r²SCAN+U run on NiNpSn2O8 (Cmmm, no. 65) finished: conduction-band density-of-states effective mass = 6.2 m0, effective conduction band density of states (300 K) = 3.8e+20 cm⁻³, energy distance to the next-lowest conduction band with the same spin orientation = 0.13 eV, hole DOS effective mass = 27 m0, effective valence band density of states (300 K) = 3.5e+21 cm⁻³, energy separation to the next valence band of the same spin = 0.08 eV
r²SCAN run on CaAuZn2Ga (Imm2, no. 44) finished: ΔH_f = -0.5 eV atom⁻¹
r²SCAN run on La3RuAl (P-1, no. 2) finished: L* = 79, CIELAB a* = 0.00, b* = 1, chroma in the CIE L*a*b* colour space = 1
HSE06 run on LiYSiO4 (P2_1/c, no. 14) finished: theoretical VBM–CBM gap = 7.0 eV
r²SCAN + SOC run on Cs2CdV2O6Cl2 (Cm, no. 8) finished: valence-band spin splitting = 0.00 meV, conduction band spin-splitting energy = 2 meV
r²SCAN run on Ba5Au5Zn2 (C2/m, no. 12) finished: Bader partial charge averaged over Ba sites = 1.24 e, Bader partial charge averaged over Au sites = -1.20 e, Bader partial charge averaged over Zn sites = -0.09 e
r²SCAN+rVV10 run on SrSbAs (P2_1/m, no. 11) finished: Bader partial charge averaged over Sr sites = 1.45 e, Bader partial charge averaged over Sb sites = -0.06 e, Bader partial charge averaged over As sites = -1.38 e
r²SCAN run on La2ZnRuO6 (R-3), 99Ru Mössbauer spectrum finished: Ru isomer shift relative to Ru metal = -0.25 mm/s, eQV_zz(Ru) = -1.35 mm/s, Ru-site V_zz = -17.4 ×10²¹ V/m², EFG asymmetry parameter η at the Ru site = 0.00
r²SCAN run on Sc3Cu2Ga3 (Cmcm) finished: ΔH_f = -0.6 eV atom⁻¹
r²SCAN run on La3Ir2Cu4 (C2/m) finished: Bader partial charge averaged over La sites = 1.53 e, Bader partial charge averaged over Ir sites = -1.45 e, Bader partial charge averaged over Cu sites = -0.42 e
r²SCAN+rVV10 shifted to the HSE06 gap run on PtTiSe4 (P2/m, no. 10) finished: n (λ = 589 nm, E at 35° to a) = 3.03, refractive index n along [010] at λ = 589 nm = 3.74, principal refractive index at 589 nm (axis inclined 34° to c) = 3.90
r²SCAN+U run on Li3PuO4 (I4/mmm, no. 139) finished: ΔH_f = -2.6 eV atom⁻¹